DFT results

compound  system  method  remark  reaction energy (each species adsorbed separately) [eV]
reaction Ru(tmm)* → Ru(CH2C(CH)CH2)* + H* on Al-terminated RuAl(100)  tmm: trimethylenemethane  r²SCAN+rVV10//rev-vdW-DF2  this method puts whole depositions too far uphill  1.13